First-principles data

- SiFBr₂⁻ + F dissociation channel of electron attachment to an isolated SiF₂Br₂ molecule: ωB97M-V//ωB97X-D3(BJ) (remark: not checked against measurements) minimum energy thermochemically required for the reaction at 0 K 3.56 eV
- MoOCl4 adsorbed on bare Ru(0001), coverage 0.99 per nm², reacted: split into MoOCl (on Ru) and 3 × Cl (on Ru), 3 Mo-Cl bonds opened: vdW-DF2 minimum Mo-Ru distance between adsorbate Mo and surface Ru 2.37 Å
- a-SiO₂ slab with 4.1 surface OH per nm², RuO4 adsorbed on a full inhibitor layer of butyl(dimethylamino)dimethylsilane (bound by SiMe2(nBu)(NMe2) + H* → SiC6H15* + C2H7N; 2.1 per nm²), less one molecule per cell,, 1.45 nm² cell: HSE06-D3(BJ)//r2SCAN+rVV10 (remark: not checked against measurements; one patch of a glass that a learned potential made; the slab has a lower form) non-dissociative adsorption energy (negative if bound) -0.57 eV
- electron-impact dissociative attachment of NiPr gas forming (CH₃)₂CN and H⁻, parent molecule: isopropylnitrene: r2SCAN-D4//ωB97X-D3(BJ) (remark: not checked against measurements) minimum energy thermochemically required for the reaction at 0 K 0.49 eV